First-principles data

According to LDA on r²SCAN+rVV10 geometries, a shorted capacitor of wurtzite Al0.67Sc0.33N (0001) between Mo(110) electrodes (8 cation planes thick, ordered alloy with zigzag chains of the rarer cation, bcc Mo strained to fit the film, abrupt single-domain model, with 1/3 N added for each outermost cation at its top interface, polarized toward the top interface) (remark: not checked against measurements; includes any change in the interface's reconstruction) has an energy change from the stoichiometric interface (relative to N2 at 0 K, uncorrected) of -2.36 eV per N added.